{"compound": "YHfZr2", "space_group": "P3m1", "method": "PBE", "unit-cell parameter a [Å]": 3.306, "lattice parameter c [Å]": 31.63}
{"compound": "hcp Tb", "space_group": "P63/mmc", "method": "PBEsol", "unit-cell parameter a [Å]": 3.468, "lattice parameter c [Å]": 5.579, "crystal density [g/cm3]": 9.083, "⟨dNN⟩ [Å]": 3.434, "minimum nearest-neighbour distance [Å]": 3.434, "expt.": "a = 3.604, c = 5.698 Å (hexagonal), density = 8.27 g/cm³ (hexagonal, 293 K)"}
{"compound": "NbMoSe2Te2", "space_group": "P-6m2", "system": "Ta_Nb center, 1/4 substitution", "method": "r2SCAN+rVV10", "unit-cell parameter a [Å]": 3.509, "lattice parameter c [Å]": 13.40, "mean distance between the dopant and its 6 nearest neighbours [Å]": 2.596, "atomic volume change ΔΩ/Ω0 [%]": 0.181}
{"compound": "RuIr3O8", "space_group": "C2/m", "system": "N substituting for O (site 3 of 3), 6.25% N", "method": "r2SCAN", "unit-cell parameter a [Å]": 9.014, "b-axis lattice constant [Å]": 6.316, "lattice parameter c [Å]": 4.500, "mean distance between the dopant and its 3 nearest neighbours [Å]": 1.935, "atomic volume change ΔΩ/Ω0 [%]": -0.006}
{"compound": "Si2CGe", "space_group": "P-4m2", "system": "Bi_Ge center, 25% Bi doping", "method": "PBEsol", "unit-cell parameter a [Å]": 3.418, "lattice parameter c [Å]": 5.296, "mean distance between the dopant and its 4 nearest neighbours [Å]": 2.640, "atomic volume change ΔΩ/Ω0 [%]": 3.780}
{"compound": "wurtzite CdSe", "space_group": "P63mc", "system": "Sb substituting for Se, 5.56% Sb", "method": "r2SCAN", "unit-cell parameter a [Å]": 4.343, "lattice parameter c [Å]": 7.156, "mean distance between the dopant and its 4 nearest neighbours [Å]": 2.758, "atomic volume change ΔΩ/Ω0 [%]": 0.968}
{"compound": "ordered In0.5Ga0.5Sb", "space_group": "Cm", "system": "Te_Sb center (next to 1 Ga and 3 In), +2% biaxial strain in the (11-20) plane (cubic {110}), 1 in 18 substituted", "method": "PBEsol", "unit-cell parameter a [Å]": 7.889, "b-axis lattice constant [Å]": 4.425, "lattice parameter c [Å]": 7.911, "mean distance between the dopant and its 4 nearest neighbours [Å]": 2.877, "atomic volume change ΔΩ/Ω0 [%]": 0.359}
{"compound": "Mg2CdZn3Te6", "space_group": "P3m1", "method": "PBEsol", "unit-cell parameter a [Å]": 4.419, "lattice parameter c [Å]": 21.83}
{"compound": "MoAs", "space_group": "P63/mmc", "method": "PBEsol", "unit-cell parameter a [Å]": 3.313, "lattice parameter c [Å]": 13.34}
{"compound": "GaAl3Sb4", "space_group": "P-4m2", "system": "Si substituting for Sb (next to 2 Al and 2 Ga), 1 in 16", "method": "LDA", "unit-cell parameter a [Å]": 4.288, "lattice parameter c [Å]": 12.22, "mean distance between the dopant and its 4 nearest neighbours [Å]": 2.425, "atomic volume change ΔΩ/Ω0 [%]": -1.632}
{"compound": "ordered Mg0.8Zn0.2O", "space_group": "R-3m", "system": "Au_Mg center (site 2 of 2), 1/16 substitution", "method": "PBE", "unit-cell parameter a [Å]": 3.037, "lattice parameter c [Å]": 37.34, "mean distance between the dopant and its 6 nearest neighbours [Å]": 2.300, "atomic volume change ΔΩ/Ω0 [%]": 2.725}
{"compound": "Sr2N", "space_group": "R-3m", "system": "B substituting for N, 8.33% B", "method": "PBEsol", "unit-cell parameter a [Å]": 3.836, "lattice parameter c [Å]": 20.68, "mean distance between the dopant and its 6 nearest neighbours [Å]": 2.752, "atomic volume change ΔΩ/Ω0 [%]": 1.925}
{"compound": "Sc2GaN3", "space_group": "I4/mmm", "system": "Zr_Ga center, 1/5 substitution", "method": "PBEsol", "unit-cell parameter a [Å]": 3.139, "lattice parameter c [Å]": 13.21, "mean distance between the dopant and its 6 nearest neighbours [Å]": 2.218, "atomic volume change ΔΩ/Ω0 [%]": 1.279}
{"compound": "MgSeO4", "space_group": "Cmcm", "method": "PBE", "unit-cell parameter a [Å]": 5.497, "b-axis lattice constant [Å]": 8.342, "lattice parameter c [Å]": 6.681}
{"compound": "SnSi5", "space_group": "P3m1", "method": "r2SCAN", "unit-cell parameter a [Å]": 3.976, "lattice parameter c [Å]": 9.779, "crystal density [g/cm3]": 3.214, "⟨dNN⟩ [Å]": 2.386, "shortest distance between non-H atoms [Å]": 2.340}
{"compound": "GaB2Al3N6", "space_group": "P31m", "system": "Hg_B center, 16.7% Hg doping", "method": "PBEsol", "unit-cell parameter a [Å]": 5.200, "lattice parameter c [Å]": 4.857, "mean distance between the dopant and its 4 nearest neighbours [Å]": 2.180, "atomic volume change ΔΩ/Ω0 [%]": 6.189}
{"compound": "CoNiCu", "space_group": "Imm2", "method": "PBEsol", "unit-cell parameter a [Å]": 2.459, "b-axis lattice constant [Å]": 3.520, "lattice parameter c [Å]": 7.412, "crystal density [g/cm3]": 9.378, "⟨dNN⟩ [Å]": 2.450, "minimum nearest-neighbour distance [Å]": 2.450}
{"compound": "Zn2PI", "system": "sheet", "method": "PBEsol", "unit-cell parameter a [Å]": 4.021, "⟨dNN⟩ [Å]": 2.393, "vertical distance between the top and bottom atoms [Å]": 3.769, "mean nearest-neighbour (NN) distance of iodine for a coordination number of 3 [Å]": 2.751}
{"compound": "In2S3", "space_group": "R-3", "method": "LDA", "unit-cell parameter a [Å]": 6.470, "lattice parameter c [Å]": 18.35, "crystal density [g/cm3]": 4.881, "⟨dNN⟩ [Å]": 2.559, "minimum nearest-neighbour distance [Å]": 2.550, "expt.": "In2S3 (β, I41/amd): density = 4.613 g/cm³ (single crystal)"}
{"compound": "FeCoPt2", "space_group": "P4mm", "method": "PBEsol", "unit-cell parameter a [Å]": 2.684, "lattice parameter c [Å]": 7.281, "crystal density [g/cm3]": 15.99, "⟨dNN⟩ [Å]": 2.542, "mean nearest-neighbour (NN) distance of platinum for a coordination number of 12 [Å]": 2.710}
{"compound": "Cd2HgZn2S5", "space_group": "R3m", "method": "r2SCAN", "unit-cell parameter a [Å]": 4.005, "lattice parameter c [Å]": 49.87}
{"compound": "MgCdSSe", "space_group": "P3m1", "system": "Li_Cd center, 1/9 substitution", "method": "PBEsol", "unit-cell parameter a [Å]": 4.154, "lattice parameter c [Å]": 6.723, "mean distance between the dopant and its 4 nearest neighbours [Å]": 2.479, "atomic volume change ΔΩ/Ω0 [%]": -0.907}
{"compound": "beta-GaSe", "method": "r2SCAN+D3(BJ)", "unit-cell parameter a [Å]": 3.754, "lattice parameter c [Å]": 16.06, "crystal density [g/cm3]": 5.038, "⟨dNN⟩ [Å]": 2.444, "mean layer spacing [Å]": 8.030, "expt.": "a = 3.755 Å (β (GaS type), β assignment uncertain), density = 5.03 g/cm³ (hexagonal)"}
{"compound": "C14 Laves phase TiFe2", "space_group": "P63/mmc", "system": "Mn_Ti center, 25% Mn doping", "method": "PBEsol", "unit-cell parameter a [Å]": 4.662, "lattice parameter c [Å]": 7.610, "mean distance between the dopant and its 16 nearest neighbours [Å]": 2.748, "atomic volume change ΔΩ/Ω0 [%]": -0.258}